First-principles data

transition-state theory on rev-vdW-DF2//r²SCAN+rVV10 (no better than guessing on published processes) predicts that the initial uptake of HfI4 after the inhibitor acetylacetone (enol) (100 Pa; a full layer wherever it stays) on bare Cu(111) versus amorphous SiO2 with 4.1 OH per nm² (precursor at 10 Pa) (remark: this method missed its lab check on sticking probabilities; first steps on ideal surfaces, not a film's selectivity; one patch of a glass that a learned potential made; the reference surface relaxed to a lower form; the slab has a lower form; this approach missed its lab check on selectivity; uptake on Cu(111) is rough) has a log10 of the Cu(111)/SiO2 uptake rate ratio at 150 °C of 0.0, a log10 of the Cu(111)/SiO2 uptake rate ratio at 250 °C of 0.0 and a log10 of the Cu(111)/SiO2 uptake rate ratio at 350 °C of -0.8.